DFT results

Mo2 Si6 Ta1 (space group C2/m, monoclinic) | DFT (PBEsol) | ΔE$_f$: -0.55 eV/atom
La1 Mg6 Sc1 (space group P4/mmm, tetragonal), Zr at the Sc position, 1/4 substitution | DFT (PBEsol) | density of electronic states g(E) within roughly 0.4 eV on either side of the Fermi level: 0.561 states/eV per atom